Calculated properties

When TiCoPtCu (Pmmm) is calculated with DFT-r2SCAN, the rigidity modulus is 92.2 GPa, the tensile modulus is 235 GPa, the transverse contraction ratio is 0.28, the density ρ is 11.7 g/cm³, the bulk modulus (K) is 173 GPa and the A^U is 0.83.
We ran DFT-r2SCAN on TiMnGe (P-62m) and found that its rigidity modulus is 75.1 GPa, its tensile modulus is 185 GPa, its transverse contraction ratio is 0.23, its density ρ is 6.36 g/cm³, its bulk modulus (K) is 114 GPa and its A^U is 0.36.
We ran DFT-r2SCAN on Sr2PdZnGa2 (Ibam) and found that its rigidity modulus is 22.8 GPa, its tensile modulus is 57.7 GPa, its transverse contraction ratio is 0.26, its density ρ is 5.51 g/cm³, its bulk modulus (K) is 40.4 GPa and its A^U is 0.58.
We ran DFT-r2SCAN on CaPdSn (Pnma) and found that its rigidity modulus is 26.2 GPa, its tensile modulus is 70.3 GPa, its transverse contraction ratio is 0.34, its density ρ is 6.48 g/cm³, its bulk modulus (K) is 72.0 GPa and its A^U is 0.66.